Calculated properties

Within r²SCAN, tetragonal La₂Ir₄SnSb₃ (P4̄m2) is found to have a lightness in the CIE L*a*b* color space of 72, a CIELAB a* of -2, a CIELAB b* (+ yellow, − blue) of 2 and a CIELAB chroma C* of 2.

Within r²SCAN, CaAgGa (Imm2) is found to have a lightness in the CIE L*a*b* color space of 83, a CIELAB a* of -1, a CIELAB b* (+ yellow, − blue) of 1 and a CIELAB chroma C* of 1.

orthorhombic Y₂Au₂Si₃ (Cmcm) was studied in r²SCAN, where its lightness in the CIE L*a*b* color space equals 78, its CIELAB a* equals 0.00, its CIELAB b* (+ yellow, − blue) equals 4 and its CIELAB chroma C* equals 4.

orthorhombic RhCu₂Zn₄ (Cmmm) was studied in r²SCAN, where its lightness in the CIE L*a*b* color space equals 86, its CIELAB a* equals 0.00, its CIELAB b* (+ yellow, − blue) equals 6 and its CIELAB chroma C* equals 6.

cubic ScPd₂Cd (Fm3̄m) was studied in r²SCAN, where its lightness in the CIE L*a*b* color space equals 67, its CIELAB a* equals 3, its CIELAB b* (+ yellow, − blue) equals -1 and its CIELAB chroma C* equals 3.

Y2Sc3Pd4Si6 (Immm) was studied in r²SCAN, where its lightness in the CIE L*a*b* color space equals 75, its CIELAB a* equals -1, its CIELAB b* (+ yellow, − blue) equals 1 and its CIELAB chroma C* equals 1.

hexagonal CaAg₃Al₂ (P6/mmm) was studied in r²SCAN, where its lightness in the CIE L*a*b* color space equals 81, its CIELAB a* equals -5, its CIELAB b* (+ yellow, − blue) equals 5 and its CIELAB chroma C* equals 7.

orthorhombic AmPt (Cmcm) was studied in r²SCAN, where its lightness in the CIE L*a*b* color space equals 74, its CIELAB a* equals 0.00, its CIELAB b* (+ yellow, − blue) equals 0.00 and its CIELAB chroma C* equals 0.00.

RhPtIn2 (P4/mmm) was studied in r²SCAN, where its lightness in the CIE L*a*b* color space equals 72, its CIELAB a* equals 0.00, its CIELAB b* (+ yellow, − blue) equals -5 and its CIELAB chroma C* equals 5.

Within r²SCAN, trigonal LaMgPt₂Zn₂ (P3̄m1) is found to have a lightness in the CIE L*a*b* color space of 82, a CIELAB a* of -1, a CIELAB b* (+ yellow, − blue) of 16 and a CIELAB chroma C* of 16.

orthorhombic Pd₃Pt (Cmmm) was studied in r²SCAN, where its lightness in the CIE L*a*b* color space equals 88, its CIELAB a* equals 1, its CIELAB b* (+ yellow, − blue) equals 3 and its CIELAB chroma C* equals 3.

Within r²SCAN, hexagonal Sc₂Rh₃Si (P6₃/mmc) is found to have a lightness in the CIE L*a*b* color space of 81, a CIELAB a* of -1, a CIELAB b* (+ yellow, − blue) of -1 and a CIELAB chroma C* of 1.

monoclinic Sr₃Ir₂Ga₄ (C2/m) was studied in r²SCAN, where its lightness in the CIE L*a*b* color space equals 77, its CIELAB a* equals 0.00, its CIELAB b* (+ yellow, − blue) equals 5 and its CIELAB chroma C* equals 5.

Mg8Zr (I4/mmm) was studied in r²SCAN, where its lightness in the CIE L*a*b* color space equals 89, its CIELAB a* equals 0.00, its CIELAB b* (+ yellow, − blue) equals -2 and its CIELAB chroma C* equals 2.

tetragonal Ti₃Cu₄ (I4/mmm) was studied in r²SCAN, where its lightness in the CIE L*a*b* color space equals 80, its CIELAB a* equals -3, its CIELAB b* (+ yellow, − blue) equals 8 and its CIELAB chroma C* equals 9.

Within r²SCAN, monoclinic Ba₃Pd₂Ag₄ (C2/m) is found to have a lightness in the CIE L*a*b* color space of 74, a CIELAB a* of 1, a CIELAB b* (+ yellow, − blue) of 5 and a CIELAB chroma C* of 5.

orthorhombic Sc₄ZrIn (Pmmm) was studied in r²SCAN, where its lightness in the CIE L*a*b* color space equals 79, its CIELAB a* equals 0.00, its CIELAB b* (+ yellow, − blue) equals 7 and its CIELAB chroma C* equals 7.

tetragonal Y₄TiCo₅ (P4/mmm) was studied in r²SCAN, where its lightness in the CIE L*a*b* color space equals 76, its CIELAB a* equals 0.00, its CIELAB b* (+ yellow, − blue) equals 0.00 and its CIELAB chroma C* equals 0.00.

Within r²SCAN, tetragonal La₃ScIn₁₂ (P4/mmm) is found to have a lightness in the CIE L*a*b* color space of 88, a CIELAB a* of -1, a CIELAB b* (+ yellow, − blue) of 4 and a CIELAB chroma C* of 5.

hexagonal CePdAl (P6̄2m) was studied in r²SCAN, where its lightness in the CIE L*a*b* color space equals 79, its CIELAB a* equals -1, its CIELAB b* (+ yellow, − blue) equals 10 and its CIELAB chroma C* equals 10.

Within r²SCAN, BaYMg4 (F-43m) is found to have a lightness in the CIE L*a*b* color space of 72, a CIELAB a* of 11, a CIELAB b* (+ yellow, − blue) of -11 and a CIELAB chroma C* of 16.

Within r²SCAN, orthorhombic MnAl₂ (Cmcm) is found to have a lightness in the CIE L*a*b* color space of 80, a CIELAB a* of 3, a CIELAB b* (+ yellow, − blue) of 0.00 and a CIELAB chroma C* of 3.

Sc3Pt2In3 (P-62m) was studied in r²SCAN, where its lightness in the CIE L*a*b* color space equals 80, its CIELAB a* equals 0.00, its CIELAB b* (+ yellow, − blue) equals 8 and its CIELAB chroma C* equals 8.

Ti3Ta (Cmcm) was studied in r²SCAN, where its lightness in the CIE L*a*b* color space equals 80, its CIELAB a* equals -1, its CIELAB b* (+ yellow, − blue) equals 3 and its CIELAB chroma C* equals 3.

ScRhIrAl (F-43m) was studied in r²SCAN, where its lightness in the CIE L*a*b* color space equals 75, its CIELAB a* equals 9, its CIELAB b* (+ yellow, − blue) equals 10 and its CIELAB chroma C* equals 14.

Pd4Zn2InSn (P4/mmm) was studied in r²SCAN, where its lightness in the CIE L*a*b* color space equals 74, its CIELAB a* equals 22, its CIELAB b* (+ yellow, − blue) equals 16 and its CIELAB chroma C* equals 27.

FeCo7 (Fmmm) was studied in r²SCAN, where its lightness in the CIE L*a*b* color space equals 83, its CIELAB a* equals -1, its CIELAB b* (+ yellow, − blue) equals 9 and its CIELAB chroma C* equals 9.

Within r²SCAN, orthorhombic Zn₂InGa (Cmcm) is found to have a lightness in the CIE L*a*b* color space of 94, a CIELAB a* of 0.00, a CIELAB b* (+ yellow, − blue) of -1 and a CIELAB chroma C* of 1.

tetragonal HfPdPtCu (I4̄m2) was studied in r²SCAN, where its lightness in the CIE L*a*b* color space equals 76, its CIELAB a* equals 2, its CIELAB b* (+ yellow, − blue) equals -3 and its CIELAB chroma C* equals 4.

hexagonal Ba₂Ag₃Sn₆ (P6̄2m) was studied in r²SCAN, where its lightness in the CIE L*a*b* color space equals 81, its CIELAB a* equals 4, its CIELAB b* (+ yellow, − blue) equals -1 and its CIELAB chroma C* equals 4.

Nb6RuPt (Pm-3) was studied in r²SCAN, where its lightness in the CIE L*a*b* color space equals 85, its CIELAB a* equals -1, its CIELAB b* (+ yellow, − blue) equals 2 and its CIELAB chroma C* equals 3.

CaPdZn2Ga (Imm2) was studied in r²SCAN, where its lightness in the CIE L*a*b* color space equals 89, its CIELAB a* equals -4, its CIELAB b* (+ yellow, − blue) equals 7 and its CIELAB chroma C* equals 8.